DFT results

LiWN2 in P63/mmc | r2SCAN | largest atomic moment 0.16 μB | magnetisation 0.15 T | size of the spin polarisation at Fermi level 51 % | lead of parallel spins over the best other order 8 meV per magnetic atom
TaPt in P4/mmm, element: Ta | r2SCAN+rVV10 | field gradient Vzz at Ta -10.14 10²¹ V/m² | asymmetry η of the gradient at Ta 0.00 | quadrupole coupling of ¹⁸¹Ta 777.28 MHz | frequency of ¹⁸¹Ta's highest NQR line 166.56 MHz
KNaAl2Si6O16 in Cm | a learned potential, harmonic, on a structure that the potential relaxed and DFT didn't | lowest optical phonon at Γ (negative if imaginary) by a learned potential 61 cm⁻¹ | highest phonon at Γ without the LO shift by a learned potential 1193 cm⁻¹ | lowest phonon among the waves that double the cell (negative if imaginary) by a learned potential 30 cm⁻¹ | most imaginary phonon (negative, or 0 if there is none) by a learned potential 0 cm⁻¹ | top of the phonon spectrum by a learned potential 1254 cm⁻¹ | mean phonon frequency by a learned potential 517 cm⁻¹
Ta3Ge2 in P4/mbm | r2SCAN | net moment 0.0 μB/atom
GaAl3O6 in Pna21 | r2SCAN (remark: without LO-TO splitting) | top optical phonon 875 cm-1
BaZn2 in Imma | r2SCAN+rVV10 | width of the hyperbolic range of photon energy 0.00 eV | chroma C* 5 | lightness L* 79 | redness a* 0.00 | yellowness b* -5 | least plasma energy over polarisations 3.39 eV
CaMg2Bi2 in P-3m1 | r2SCAN+rVV10 | mean electron mass 0.31 m_e
Pt5CdP in P4/mmm | r2SCAN | phonon-limited resistivity at 300 K along the best direction 14.58 μΩ cm
Chevrel-phase TlMo6S8 | r2SCAN | energy of formation -0.8 eV/atom
CaSb2 in P21/m | r2SCAN, from the optical spectrum | plasma energy of the free electrons 1.89 eV
BaMg4B5 in P4/mmm | r2SCAN | share of sunlight that a flat surface absorbs 24 % | plasmonic quality −ε1/ε2 at 800 nm 0.60 | reflectance at 800 nm 79 % | transmittance of daylight through a film 10 nm thick 51 % | contrast of the reflectance between polarisations at 800 nm 21 points | ratio of the second-greatest to the greatest of the three principal plasma energies 1
PI3 in P63 | HSE06 | calculated band gap 2.7 eV